Calculated properties

## one additional O atom incorporated in an amorphous TiN matrix, energetically most favourable site in one cell, with titanium neighbours 1.91, 1.95 and 2.31 Å away, ZPVE omitted
r2SCAN results
remark: not checked against measurements; a most stable site has a host atom moved to another place, and a lower one may have been missed; a learned potential made the glass
solution energy per atom at the most stable site relative to triplet O₂ gas: -5.11 eV

## magnesium-doped P6₃mc GaN with 1.39% substitution on the gallium sublattice (6.1×10²⁰ dopant atoms/cm³), non-SOC calculation, ordered array of neutral impurities, host at its undoped r2SCAN lattice constants
r2SCAN results
remark: not checked against measurements
rms hole–defect scattering matrix element of the dopant multiplied by supercell volume Ω, for q = 0.40 Å⁻¹ at 0.08 eV from the valence band maximum: 45 eV Å³

## t-HfO₂ (101) slab in vacuum (P42/nmc, 2 cation layers), indexing cell: 3.6 × 3.6 × 5.2 Å, in-plane lattice: relaxed, reference area: as cut, surfaces: bare
r2SCAN+rVV10 results
remark: not checked against measurements; the film left that phase as it relaxed, and what it became depends on the search
mean bond length in cation plane 1 from each surface, averaged over both sides: 2.140 Å

## amorphous SiO₂ surface bearing 4.1 OH groups per nm², trimethoxy(propyl)silane adsorbed, A = 1.45 nm² per cell
transition-state theory on HSE06-D3(BJ)//r2SCAN+rVV10 results
remark: not checked against measurements; one patch of a glass that a learned potential made; the slab has a lower form
Arrhenius parameter Ea of molecular desorption at 250 °C: 1.44 eV
log10[k_des,mol (s⁻¹)] at 150 °C: 3.4
log10[k_des,mol (s⁻¹)] at 250 °C: 6.7
log10[k_des,mol (s⁻¹)] at 350 °C: 8.9
log10[k_des,mol (s⁻¹)] at 450 °C: 10.5

## diffusion of the Sc self-interstitial along the Σ5 (210)[001] symmetric tilt grain boundary in L12 Al3Sc
r2SCAN results
remark: not checked against measurements; the defect's lowest form includes an antisite, and might come apart; a path might leave an antisite behind
migration activation energy Ea,m parallel to [001]: 1.94 eV

## gaseous BiMe, name: methylbismuth
ωB97M-V without VV10//ωB97X-D3(BJ) results
dipole moment: 0.20 D

## the gas-phase reaction CH3CH2OH + SiF(OSiH3)3 → HF + Si(OSiH3)3(OCH2CH3), second reactant: a molecular model of a fluoride; surface modeled: silica
transition-state theory with Eckart tunneling on ωB97M-V//ωB97X-D3(BJ) results
remark: not checked against measurements
log10(k∞/cm³ molecule⁻¹ s⁻¹) at 100 °C: -27.0
log10(k∞/cm³ molecule⁻¹ s⁻¹) at 200 °C: -24.7
log10(k∞/cm³ molecule⁻¹ s⁻¹) at 300 °C: -23.2
log10(k∞/cm³ molecule⁻¹ s⁻¹) at 400 °C: -22.1

## Si(111), with one H on each top Si atom, then modified (H replaced by F: 7.8 per nm²), recoil ejection of SiF from the surface, kick along the outward normal to the group SiF as a whole, which has 3 Si-Si bonds to the surface and whose Si lies 1.61 Å below the highest atom, 1.15 nm² cell at 0 K
RPBE on r2SCAN geometries results
remark: the same calculation in r2SCAN missed its lab check on differences between elements' cohesive energies
frozen-geometry removal energy E_rem of neutral SiF: 5.19 eV

## Ti2InC (P63/mmc), r2SCAN structure
HSE06 results
resistivity–mean free path product for transport along a, constant-λ approximation: 14.5 ×10⁻¹⁶ Ω m²
product of bulk resistivity and electron mean free path for current along c, with constant mean free path: 82.9 ×10⁻¹⁶ Ω m²
ratio λ/⟨σ⟩ of mean free path to direction-averaged conductivity (constant λ): 20.0 ×10⁻¹⁶ Ω m²

## clean Mo(110) surface, reaction Mo(CO)6 → Mo(CO)5* + CO* at a full inhibitor layer of trimethoxy(propyl)silane (bound by Si(nPr)(OMe)3 → SiC5H13O2* + CH2O* + ½ H2; 2.0 per nm²), lateral cell area 1.54 nm², under 10 Pa of gas
transition-state theory on r2SCAN+rVV10 results
remark: not checked against measurements; from a constrained structure, not a true saddle; other bonds change too; the inhibitors move aside, over an unknown barrier; the top may be a constrained point on the way into the layer; with estimated vibrations
Arrhenius activation energy of the reaction from the adsorbed state at 250 °C: 0.88 eV
log10(A / s⁻¹) for the reaction from the adsorbed state at 250 °C: 12.1
log10 of the rate constant from the adsorbed state in s⁻¹ at 250 °C: 3.5
log10 of the back-reaction rate constant in s⁻¹ at 250 °C: -17.4
log10 of the reactive sticking probability at 250 °C: -8.6

## [Al(HO₂)(H₂O)₅]²⁺(aq) ⇌ [Al(HO₂)(OH)(H₂O)₄]⁺(aq) + H⁺(aq), ligand, in any protonation state: peroxide
DLPNO-CCSD(T)/CBS//B3LYP-D4 plus ωB97M-V/SMD solvation with no outer waters and a literature proton hydration energy results
remark: the same calculation in ωB97M-V/SMD missed its lab check; the method's mean absolute error on like measurements is 4.4 log units
acid dissociation exponent at 25 °C: 1.3

## wurtzite-type AlN with zinc substituted on 12.5% and zirconium on 12.5% of the cation sites, unstressed, disorder represented by a single Al₃₆Zn₆Zr₆N₄₈ quasirandom cell
LDA results
remark: the same calculation in r2SCAN+rVV10 missed its lab check
ion-clamped dielectric constant perpendicular to c: 5.35
high-frequency dielectric constant parallel to the c axis: 5.65

## TaSi₂ (tantalum disilicide) (P6₂22, hexagonal), randomly placed Ta vacancies, c = 3.2/100 per lattice site, or 10% relative to Ta sites only
LDA on PBEsol geometries results
g(EF), electronic density of states per atom at the Fermi level: 0.27 states/(eV atom)

## amorphous Si₄₄O₆₆ cell representing SiOₓ at x = 1.5, one H2O molecule, lowest-energy site in one cell, centered 2.61 Å from the nearest atom of the pristine glass, shortest contact H–O 1.98 Å
rev-vdW-DF2 on r2SCAN+rVV10 geometries results
remark: not checked against measurements; the glass is a bond-switching model
ΔE_sol (free gas → dissolved state, negative if exothermic): -0.53 eV

## clean Si₀.₅Ge₀.₅(001)-(2×1) strained to Si (−2.0%), reaction SiH3CH3(g) → SiH2CH3* + H* (dissociative adsorption) at the two atoms of one dimer (bare Ge and bare Ge), A = 2.36 nm² per surface cell
transition-state theory on HSE06-D3(BJ)//r2SCAN+rVV10 results
remark: r2SCAN+rVV10 missed its lab check on barriers; one random arrangement of the alloy
base-10 logarithm of the per-site rate (s⁻¹, per free site) of barrier crossing from the gas at 1 Torr and 400 °C: 1.7
base-10 logarithm of the per-site rate (s⁻¹, per free site) of barrier crossing from the gas at 1 Torr and 600 °C: 1.9
base-10 logarithm of the per-site rate (s⁻¹, per free site) of barrier crossing from the gas at 1 Torr and 800 °C: 2.1
base-10 logarithm of the per-site rate (s⁻¹, per free site) of barrier crossing from the gas at 1 Torr and 1000 °C: 2.3
log10 of the rate coefficient in s⁻¹ for crossing the barrier out of the adsorbed state at 400 °C: 7.8
log10 of the rate coefficient in s⁻¹ for crossing the barrier out of the adsorbed state at 600 °C: 8.9

## gas-phase reaction TiCl3Br → TiCl3 + Br
CCSD(T)//PBE0-D3(BJ) results
reaction enthalpy for bond cleavage at 298 K: 312.7 kJ/mol

## the reaction RuO(tmm)* → RuO* + tmm* on Ru(10-11), tmm: trimethylenemethane
RPBE//rev-vdW-DF2 results
remark: this method puts whole depositions too far uphill
reaction energy at infinite separation of the adsorbed species: 0.15 eV

## surface reaction AlH(CH₃)₂Cl(ads) + Rh(CO)₂(ads) → Al(CH₃)₂Cl(ads) + RhH(CO)₂(ads) on Al/Rh-terminated RhAl(110)
RPBE//rev-vdW-DF2 results
remark: a bond is so stretched that an adsorbate may be little more than its pieces; the saddle has no imaginary mode on a rigid slab; the barrier may be far too high, as the path may not begin at the reactant's lowest pose
Ea relative to separately adsorbed reactants: 0.88 eV

## bond scission in adsorbed H₂O yielding OH* + H* on the Ni/Si termination of NiSi(010) (Miller indices for b < a < c)
harmonic transition-state theory on optB88-vdW//rev-vdW-DF2 results
remark: the same calculation in rev-vdW-DF2 missed its lab check on barriers
200 °C forward rate constant, log10(k/s⁻¹): 12.5
300 °C forward rate constant, log10(k/s⁻¹): 12.5
400 °C forward rate constant, log10(k/s⁻¹): 12.6
log10 of the reverse reaction rate per site in s⁻¹ at unit coverages and 300 °C: 1.9
log10 γ at 300 °C, γ = reaction probability per gas-surface collision: 0.0

## non-crystalline In–Ga–Zn oxide with [In]:[Ga]:[Zn] = 1:1:2, Zn atom (bonded to 4 O; 2.93 Å from the defect) at an O vacancy (charge +2; the missing O was bonded to 1 In, 1 Ga and 2 Zn; nearest metals Zn at 2.4 Å, In at 2.5 Å, Zn at 2.7 Å, Zn at 2.9 Å and Ga at 3.0 Å)
HSE06 on r2SCAN geometries results
remark: such values missed their lab check; a learned potential made the glass; includes a lasting rearrangement of the glass
⁶⁷Zn quadrupole coupling C_Q (eQV_zz/h): 21.0 MHz

## gas-phase reaction Si(NMe2)3(OtBu) → Si(NMe2)3 + OtBu
a collision-limit estimate on CCSD(T)//PBE0-D3(BJ) results
remark: not checked against measurements
maximum possible log10 k∞ at 200 °C, k∞ in s⁻¹: -35.7
maximum possible log10 k∞ at 300 °C, k∞ in s⁻¹: -25.8
maximum possible log10 k∞ at 400 °C, k∞ in s⁻¹: -18.8

## the gas-phase ion-pair formation e⁻ + Ga(allyl)2 → Ga(allyl)⁺ + allyl⁻ + e⁻
CCSD(T)//ωB97X-D3(BJ) results
remark: not checked against measurements
0 K thermochemical threshold energy: 7.52 eV

## C (Fd-3m), interstitial C next to interstitial H, charge -1, Cs symmetry, local vibrational mode: the highest of 7 found about its light atoms, mainly a stretch of C-H
r2SCAN results
anharmonic fundamental wavenumber without mode coupling: 3696 cm⁻¹
anharmonic wavenumber of the first overtone: 7292 cm⁻¹
anharmonic fundamental wavenumber with deuterium substituted for hydrogen: 2717 cm⁻¹
ν(H)/ν(D) (anharmonic): 1.360
relative anharmonic shift from the harmonic wavenumber: -2.6 %

## gas-phase reaction TeH(NCO) → Te + HNCO
r2SCAN-D4//PBE0-D3(BJ) results
remark: not checked against measurements; the products need a change of spin
enthalpy of activation at 298 K (one step): 155.9 kJ/mol